Simulation summary

| compound | space group | case | theory | remark | result |
|---|---|---|---|---|---|
| one chromium atom on an unsupported InSe monolayer with one selenium vacancy on the upper side | - | at the transition state for passing through | r2SCAN+rVV10 | - | distortion energy of the sheet 1.96 eV |
| 4H-SiC | P63mc | O on C's site next to O on C's site, 4H polytype, charge -1, spin 1/2, on the hexagonal site of C and the hexagonal site of C, about C1 symmetry, nucleus: O with 3 Si at 1.67 to 1.92 Å, part of the defect, 1.86 Å from the atom with the most spin | DFT-HSE06 | - | isotropic hyperfine parameter a for ¹⁷O -8.79 MHz; ¹⁷O dipolar hyperfine coupling T (A∥ = a_iso + 2T) -4.15 MHz; ¹⁷O nuclear quadrupole coupling e²Qq/h 3.86 MHz; η_EFG 0.43; ∫(ρ↑ − ρ↓) dV over the atom's Voronoi cell 0.029 electrons; net s-electron spin within the atom's projector augmented-wave sphere 0.001 electrons |
| gas-phase electron-impact dissociative ionization AuCl(PF3) + e⁻ → PF3⁺ + AuCl + 2e⁻ | - | - | ωB97M-V//ωB97X-D3(BJ) | not checked against measurements | thermochemical threshold Eth(0 K) 13.59 eV |
| bare copper(111) | - | reaction Zr(NMe2)4 → Zr(NMe2)3* + NMe2* (Zr(NMe2)4 = tetrakis(dimethylamido)zirconium) at a full inhibitor layer of acetic acid (bound by AcOH → C2H3O2* + ½ H2; 6.7 per nm²), less one molecule per cell,, 1.48 nm² cell | rev-vdW-DF2//r2SCAN+rVV10 | not checked against measurements; a higher saddle may lie on the way; the inhibitors move aside, over an unknown barrier; the top may be a constrained point on the way into the layer | transition-state level, with the zero of energy at the separated reactants -0.37 eV; activation energy from the adsorbed state 0.24 eV; ΔETS, inhibited minus uninhibited surface, each at its best site 0.49 eV |
| the reaction PtF6* → PtF5* + F* on Si-terminated PtSi(011) (axes b < a < c) | - | - | r2SCAN+rVV10//rev-vdW-DF2 | this method puts whole depositions too far uphill | surface reaction energy ΔE, each adsorbate in its own cell -2.63 eV |
| the reaction MoI2* + H* → MoI* + HI* on Mo(321) | - | - | rev-vdW-DF2 | this method puts whole depositions too far uphill | surface reaction energy ΔE, each adsorbate in its own cell 2.52 eV |
| (0001) face of ruthenium with 25% of its hcp hollows filled by oxygen in a 2×2 superstructure | - | C atom (bonded to H and 2 C; one of 3 alike) of intact adsorbed pyridine, coverage 0.99 per nm² | r2SCAN+rVV10 | - | interatomic distance between bonded C and H atoms 1.08 Å; shortest C–C bond length 1.38 Å; maximum C–C bond length 1.39 Å; z coordinate relative to the highest non-hydrogen atom of the slab without adsorbate 3.1 Å |
| wurtzite GaN | P63mc | B on Ga's site next to interstitial H, charge +1, Cs symmetry, local vibrational mode: the 4th highest of 13, a bend or wag of H across its bond to N | DFT-r2SCAN | - | vibrational frequency in the harmonic approximation 805 cm^-1; harmonic LVM frequency for ¹⁰B instead of ¹¹B at the defect B site 808 cm^-1 |
| RP Sr3Ti2O7 | - | (001) film clamped to the lattice of SrVO3, space group Ccce | DFT-PBEsol | not checked against measurements | calculated E_gap 2.13 eV |
| pair of neutral Be and Sb atoms in vacuum | - | lowest electronic state found, head-on collision, by centre-of-mass energy | scalar-relativistic Hartree-Fock | not checked against measurements | turning-point distance for a collision energy of 1000 eV 0.3723 Å; turning-point distance for a collision energy of 3000 eV 0.232 Å |
| diamond cubic elemental silicon | Fd-3m | Te_Si, in its lowest form at each charge | DFT-HSE06 | - | formation energy change ΔE_form at the VBM for defect charge +1 and a -1.5% hydrostatic change in cell volume 114 meV; formation energy change ΔE_form at the VBM for defect charge +1 and a +1.5% hydrostatic change in cell volume -112 meV; ΔE_form (-2% biaxial strain, (001) plane, q = +1, EF at VBM) 254 meV; ΔE_form (+2% biaxial strain, (001) plane, q = +1, EF at VBM) -56 meV; formation energy relative to the unstrained crystal at -1% strain under [110] uniaxial stress, charge +1, Fermi energy at the valence band edge 110 meV; formation energy relative to the unstrained crystal at +1% strain under [110] uniaxial stress, charge +1, Fermi energy at the valence band edge -17 meV |
| gaseous Sc(OMe) | - | name: methoxoscandium | ωB97X-D3(BJ) | - | Sc–O distance 1.802 Å |